{"formula": "orthorhombic AlCo2Ti", "sg": "Imm2", "case": "(100) face, 6.2 Å slab", "xc": "r2SCAN", "density of states within about 0.2 eV of the Fermi energy [states/eV per atom]": 0.638, "degree of spin polarisation around EF [%]": -36.25, "maximum site-projected spin moment [μ_B]": 1.402}
{"formula": "orthorhombic PScZr2", "sg": "Cmcm", "xc": "r2SCAN+SOC", "density of states within about 0.2 eV of the Fermi energy [states/eV per atom]": 0.929}
{"formula": "tetragonal Cu2NiZn3", "sg": "P4/mmm", "xc": "r2SCAN", "density of states within about 0.2 eV of the Fermi energy [states/eV per atom]": 0.340}
{"formula": "orthorhombic AgIn2Ni", "sg": "Imm2", "xc": "TM", "density of states within about 0.2 eV of the Fermi energy [states/eV per atom]": 0.444, "average Fermi velocity [10⁵ m/s]": 7.275}
{"formula": "hexagonal BaCu2Si", "sg": "P63/mmc", "case": "(10-10) face, 10.7 Å slab", "xc": "r2SCAN+SOC", "density of states within about 0.2 eV of the Fermi energy [states/eV per atom]": 0.330}
{"formula": "Fe3Al2Ge", "sg": "P63/mmc", "case": "(10-10) surface, 4.2 Å film", "xc": "LDA", "density of states within about 0.2 eV of the Fermi energy [states/eV per atom]": 1.031, "degree of spin polarisation around EF [%]": -72.17, "maximum site-projected spin moment [μ_B]": 2.695}
{"formula": "monoclinic BBa2Ge2Ir2", "sg": "C2/m", "xc": "HSE12s", "density of states within about 0.2 eV of the Fermi energy [states/eV per atom]": 0.288}
{"formula": "orthorhombic Ag3AuMg", "sg": "Cmcm", "xc": "PBEsol", "density of states within about 0.2 eV of the Fermi energy [states/eV per atom]": 0.286, "GH [GPa]": 36.69, "Hill Young's modulus EH [GPa]": 99.16, "Voigt-Reuss-Hill Poisson ratio ν_VRH": 0.351, "aggregate compressional wave velocity VP [km/s]": 3.860, "aggregate shear-wave velocity VS [km/s]": 1.848}
{"formula": "rhombohedral AlAu6Ba2Mg", "sg": "R-3m", "case": "(11-20) face, 10.3 Å slab", "xc": "EV93", "density of states within about 0.2 eV of the Fermi energy [states/eV per atom]": 0.404}
{"formula": "orthorhombic AsNi2Sn", "sg": "Pmmn", "case": "(001) face, 13.0 Å slab", "xc": "r2SCAN+rVV10", "density of states within about 0.2 eV of the Fermi energy [states/eV per atom]": 0.563}
{"formula": "tetragonal Ag4Au5Ge", "sg": "P4/mmm", "case": "(101) face, 11.4 Å slab", "xc": "HSE06", "density of states within about 0.2 eV of the Fermi energy [states/eV per atom]": 0.269}
{"formula": "monoclinic Pd2Sn3Sr3", "sg": "C2/m", "case": "(010) face, 4.7 Å slab", "xc": "HSE06", "remark": "doubtful", "density of states within about 0.2 eV of the Fermi energy [states/eV per atom]": 0.329}
{"formula": "In2Te3", "sg": "R-3c", "xc": "TASK", "density of states within about 0.2 eV of the Fermi energy [states/eV per atom]": 0.111}
{"formula": "hexagonal AlC2STi4", "sg": "P-6m2", "case": "(11-20) face, 4.7 Å slab", "xc": "r2SCAN", "density of states within about 0.2 eV of the Fermi energy [states/eV per atom]": 0.664}
{"formula": "tetragonal FeGa5Ru4", "sg": "P4/mmm", "case": "(110) face, 6.3 Å slab", "xc": "PBEsol", "density of states within about 0.2 eV of the Fermi energy [states/eV per atom]": 0.963, "degree of spin polarisation around EF [%]": -4.74, "maximum site-projected spin moment [μ_B]": 2.339}
{"formula": "hexagonal Mg3Rh2Y3Zn", "sg": "P-62m", "xc": "HSE06", "density of states within about 0.2 eV of the Fermi energy [states/eV per atom]": 0.504}
{"formula": "rhombohedral Ni2PtSi4", "sg": "R-3m", "case": "(11-20) face, 5.5 Å slab", "xc": "SCAN+rVV10", "remark": "doubtful", "density of states within about 0.2 eV of the Fermi energy [states/eV per atom]": 0.281}
{"formula": "rhombohedral Mn3Sn2", "sg": "R-3m", "case": "(10-11) face, 17.8 Å slab", "xc": "PBEsol", "remark": "not the ground state; doubtful", "density of states within about 0.2 eV of the Fermi energy [states/eV per atom]": 0.961}
{"formula": "AgAuSc", "case": "slab cut parallel to the (110) plane, thickness of about 7 Å, with substitution of the outermost Ag by Cu", "xc": "PBEsol", "density of states within about 0.2 eV of the Fermi energy [states/eV per atom]": 0.712}
{"formula": "tetragonal CaIrRhSn2", "sg": "P4/nmm", "case": "(100) face, 8.8 Å slab", "xc": "LDA", "density of states within about 0.2 eV of the Fermi energy [states/eV per atom]": 0.523}
{"formula": "monoclinic AsAuTe", "sg": "C2/m", "case": "(100) face, 22.9 Å slab", "xc": "TM", "density of states within about 0.2 eV of the Fermi energy [states/eV per atom]": 0.213}
{"formula": "monoclinic GeSi5Ta3", "sg": "C2", "xc": "rev-vdW-DF2", "density of states within about 0.2 eV of the Fermi energy [states/eV per atom]": 0.333}
{"formula": "tetragonal MgRh2Zn2", "sg": "P4/mbm", "case": "(100) face, 13.8 Å slab", "xc": "LDA", "density of states within about 0.2 eV of the Fermi energy [states/eV per atom]": 0.465}
{"formula": "cubic Ge2RuW", "sg": "Fm-3m", "xc": "r2SCAN+D3(BJ)-ATM", "density of states within about 0.2 eV of the Fermi energy [states/eV per atom]": 1.115, "average Fermi velocity [10⁵ m/s]": 3.610}